HSE06 hybrid DFT gives Ca substituting for In (Ca_In) in c-In2O3 (24d Wyckoff site with 6 oxygen neighbors, average site–O distance 2.19 Å) (remark: this charge state isn't settled) a shortest Ca–O bond length, q = +1 of 2.23 Å, a displacement of Ca from the lattice site in charge state +1 of 0.19 Å, a shortest Ca–O bond length, q = -1 of 2.24 Å and a displacement of Ca from the lattice site in charge state -1 of 0.01 Å.